DFT results

1. amorphous SiO2 with 4.1 × 10¹⁴ F atoms/cm², reaction F* + Hf(MeCp)2Me(OMe) → Me* + Hf(MeCp)2F(OMe) (Hf(MeCp)2Me(OMe) = methoxo(methyl)bis(methylcyclopentadienyl)hafnium), supercell area of 1.45 nm²: r2SCAN+rVV10 (remark: this method missed its lab check on barriers; a lower path may exist; one patch of a glass that a learned potential made; the adsorbed molecule has a nearly broken bond; the slab has a lower form) reaction barrier from the adsorbed state 1.25 eV
2. bare TiN(100), reaction [C6H4N3]* + Mo(CO)6 → [C6H4N3]Mo(CO)5* + CO at a full inhibitor layer of benzotriazole (bound by benzotriazole → C6H4N3* + ½ H2; 5.0 per nm²), less one molecule per cell,, 1.78 nm² cell, gas at 10 Pa: transition-state theory on optB88-vdW//r2SCAN+rVV10 (remark: not checked against measurements; from a constrained structure, not a true saddle; with estimated vibrations) decadic logarithm of the rate coefficient in s⁻¹ for reaction out of the adsorbed state at 250 °C -31.6
3. bare TaN(100), cubic phase, distorted, reaction Ru(chd)(CO)3 → C9H7O3Ru* + H* (by C-H scission, on the surface's metal atoms; Ru(chd)(CO)3 = tricarbonyl(1,3-cyclohexadiene)ruthenium), supercell area of 1.54 nm²: r2SCAN+rVV10 (remark: not checked against measurements; a structure isn't fully relaxed; its electronic state is in doubt; other bonds change too; the ideal slab's distortion is peculiar to this cell) reaction energy from the separated reactants to the adsorbed products -3.02 eV
4. amorphous HfO2 surface bearing 6.7 OH groups per nm², reaction Hf(NMe2)4 → HfC8H24N4(H)* (in which the surface's O-H bond parts, with what it took from the surface in brackets; Hf(NMe2)4 = tetrakis(dimethylamido)hafnium) at a full inhibitor layer of butyl(dimethylamino)dimethylsilane (bound by SiMe2(nBu)(NMe2) + H* → SiC6H15* + C2H7N; 2.5 per nm²), less one molecule per cell,, supercell area of 1.19 nm²: r2SCAN+rVV10 (remark: one patch of a glass that a learned potential made) Bader net atomic charge of the reacting O at the saddle point -1.33 e, Bader net atomic charge of the reacting H at the saddle point 0.55 e, Bader net atomic charge of the reacting N at the saddle point -1.26 e
5. amorphous Al2O3 with 7.2 F per nm², reaction Hf(NEtMe)4 → Hf(NEtMe)3* + NEtMe* (Hf(NEtMe)4 = tetrakis(ethylmethylamido)hafnium), 2.22 nm² cell, gas at 10 Pa: transition-state theory on optB88-vdW//r2SCAN+rVV10 (remark: r2SCAN+rVV10 missed its lab check on sticking probabilities; includes a rearrangement of the surface; one patch of a glass that a learned potential made; the slab has a lower form) lg(r_net / s⁻¹) per site, competing pathways excluded, T = 150 °C 3.0, lg(r_net / s⁻¹) per site, competing pathways excluded, T = 250 °C 4.0, lg(r_net / s⁻¹) per site, competing pathways excluded, T = 350 °C 4.0, lg(r_net / s⁻¹) per site, competing pathways excluded, T = 450 °C 4.0
6. clean Cu(111), reaction Ru(EtCp)2 → C14H17Ru* + H* (by C-H scission; Ru(EtCp)2 = bis(ethylcyclopentadienyl)ruthenium) at a full inhibitor layer of butylsilane (bound by SiH3(nBu) → SiC4H11* + ½ H2; 6.1 per nm²), less one molecule per cell,, supercell area of 1.48 nm²: optB88-vdW//r2SCAN+rVV10 (remark: not checked against measurements; an unconfirmed saddle) apparent activation energy relative to the separated reactants 1.95 eV, reaction barrier from the adsorbed state 3.08 eV, change in transition-state energy due to the inhibitor (inhibited − uninhibited, most favorable site on each) 1.78 eV
7. bare W(110), reaction LaCp3 → C15H14La* + H* (by C-H scission; LaCp3 = tris(cyclopentadienyl)lanthanum) at a full inhibitor layer of aniline (bound by aniline → C6H6N* + ½ H2; 2.7 per nm²), 1.48 nm² cell: r2SCAN+rVV10 (remark: an unconfirmed saddle; the inhibitors move aside, over an unknown barrier) d(C–H) of the reacting pair at the TS 1.54 Å, d(H–W) of the reacting pair at the TS 1.77 Å, d(C–W) of the reacting pair at the TS 2.20 Å
8. clean Ru(0001), (cyclopentadienyl)tris(dimethylamido)hafnium adsorbed on a full inhibitor layer of octylphosphonic acid (bound by OctPO3H2 → PC8H18O3* + ½ H2; 5.7 per nm²), supercell area of 1.57 nm²: r2SCAN+rVV10 d_min(H_molecule–H_inhibitor) 2.16 Å, elevation of the precursor's Hf above the highest non-hydrogen atom of the undisturbed layer 3.5 Å, net Bader charge on the adsorbed molecule 0.01 e
9. H-passivated Si(110) with a single H bonded to every outermost Si atom, reaction Si-H* + HfCl4 → Si-HfCl3* + HCl, cell footprint 1.25 nm², gas pressure set to 10 Pa: transition-state theory on r2SCAN+rVV10 (remark: this method missed its lab check on sticking probabilities; with estimated vibrations) lg(A/s⁻¹) for the forward reaction of the adsorbed reactant, T = 250 °C 11.9, decadic logarithm of the rate coefficient in s⁻¹ for reaction out of the adsorbed state at 250 °C -8.3
10. clean Mo(110), reaction MoCl5 → MoCl5* (between the inhibitors) at a full inhibitor layer of hexanethiol (bound by HexSH → C6H13S* + ½ H2; 5.9 per nm²), less one molecule per cell,, cell footprint 1.54 nm², gas pressure set to 10 Pa: transition-state theory on optB88-vdW//r2SCAN+rVV10 (remark: not checked against measurements; from a constrained structure, not a true saddle; its electronic state is in doubt; the adsorbed precursor is ionized, so this holds only at about one per cell; the inhibitors move aside, over an unknown barrier; the reference layer relaxed to a lower form; the top may be a constrained point on the way into the layer; with estimated vibrations) lg(r_net / s⁻¹) per site, competing pathways excluded, T = 250 °C 4.1, lg(r_net / s⁻¹) per site, competing pathways excluded, T = 400 °C 4.1, lg(r_net / s⁻¹) per site, competing pathways excluded, T = 550 °C 3.9
11. clean Pt(111), reaction Ru(dmpd)2 → Ru(dmpd)* + dmpd* (Ru(dmpd)2 = bis(2,4-dimethylpentadienyl)ruthenium), supercell area of 1.07 nm²: optB88-vdW//r2SCAN+rVV10 (remark: r2SCAN+rVV10 missed its lab check on barriers; a higher saddle may lie on the way; an unconfirmed saddle; its electronic state is in doubt) apparent activation energy relative to the separated reactants -0.85 eV
12. Ge(100)-(2×1), with one H on each dimer atom versus amorphous SiO2 with 4.1 OH per nm², initial uptake of (tert-butyl)phosphine with no inhibitor, precursor at 10 Pa: transition-state theory on ωB97M-V//r2SCAN+rVV10 (no better than guessing on published processes) (remark: r2SCAN+rVV10 missed its lab check on sticking probabilities; first steps on ideal surfaces, not a film's selectivity; one patch of a glass that a learned potential made; the limits are for a further step that takes 1 s or no time; the slab has a lower form; this approach missed its lab check on selectivity; uptake on SiO2 may be too low) lower bound on log10 of the ratio of the uptake rate on H-terminated Ge to that on SiO2 at 400 °C 5.7, lower bound on log10 of the ratio of the uptake rate on H-terminated Ge to that on SiO2 at 500 °C 3.4, lower bound on log10 of the ratio of the uptake rate on H-terminated Ge to that on SiO2 at 600 °C 1.6, log₁₀ of the H-terminated Ge to SiO2 uptake-rate ratio at 400 °C (upper limit) 10.2, log₁₀ of the H-terminated Ge to SiO2 uptake-rate ratio at 500 °C (upper limit) 9.0, log₁₀ of the H-terminated Ge to SiO2 uptake-rate ratio at 600 °C (upper limit) 8.1
13. Ru(0001) surface covered by disordered RuO2 with 3.8 OH/nm² (Ru native-oxide model), reaction Ru(EtCp)2 → C14H17Ru* + H* (by C-H scission; Ru(EtCp)2 = bis(ethylcyclopentadienyl)ruthenium) at a full inhibitor layer of acetic acid (bound by AcOH + OH* → C2H3O2* + H2O; 3.8 per nm²), less one molecule per cell,, supercell area of 1.57 nm²: rev-vdW-DF2//r2SCAN+rVV10 (remark: not checked against measurements; its electronic state is in doubt; one patch of a glass that a learned potential made; the reference layer relaxed to a lower form) reaction energy from the separated reactants to the adsorbed products 0.16 eV
14. hydroxylated monoclinic ZrO2(-111), with 4.5 bridging OH per nm², carrying the product of O-H* + MoOF4 → O-MoOF3* + HF, reaction MoOF3* + H2 → MoHF3(OH)*, supercell area of 1.33 nm²: r2SCAN+rVV10 H–O separation at the saddle point for the bond that forms 1.29 Å, Mo–H separation at the saddle point for the bond that forms 1.87 Å, H-H distance at the transition state, for a bond that the reaction breaks 1.02 Å, lower bound on ν_imag of the transition state 1520 cm-1
15. W native oxide, modeled as a-WO3 with 4.1 OH/nm², MoCl5 adsorbed on a full inhibitor layer of ethanol (bound by EtOH + OH* → C2H5O* + H2O; 3.4 per nm²), less one molecule per cell,, supercell area of 1.46 nm²: transition-state theory on rev-vdW-DF2//r2SCAN+rVV10 (remark: not checked against measurements; one patch of a glass that a learned potential made; with estimated vibrations) Arrhenius E_a for molecular desorption at 400 °C 0.80 eV, lg(k_des/s⁻¹), molecular desorption, T = 250 °C 10.0, lg(k_des/s⁻¹), molecular desorption, T = 400 °C 11.7, lg(k_des/s⁻¹), molecular desorption, T = 550 °C 12.8
16. clean TiSi2(001) with the C54 structure, reaction C4H7O* → C3H7* + CO* at a full inhibitor layer of butanal (bound by butanal → C4H7O* + H*; 3.8 per nm²), supercell area of 1.57 nm²: transition-state theory on r2SCAN+rVV10 (remark: this method missed its lab check on layers' densities and losses; the product can fall back, so it assumes a further step that takes 1 s; the products may lie far above their lowest places; the slab has a lower form; with estimated vibrations) lg(r_net / s⁻¹) per site, competing pathways excluded, T = 150 °C -14.4, lg(r_net / s⁻¹) per site, competing pathways excluded, T = 250 °C -11.6, lg(r_net / s⁻¹) per site, competing pathways excluded, T = 350 °C -9.7, lg(r_net / s⁻¹) per site, competing pathways excluded, T = 450 °C -8.4